| compound | symmetry | case | theory | result |
|---|---|---|---|---|
| Sc5S4Cl2 | P-3m1 | spin-orbit: if heavy | r²SCAN with the coupling to phonons | r2SCAN electronic specific heat coefficient γ, including any spin-orbit correction 28.07 mJ/(mol K²) |
| RbBiO3 | Pm-3m, No. 221 | - | r²SCAN | rms electron velocity at the Fermi level 2.64 10⁵ m/s; plasma frequency along the a axis 2.52 eV; plasma energy along the b direction 2.52 eV; c-axis plasma energy ħω_p 2.52 eV |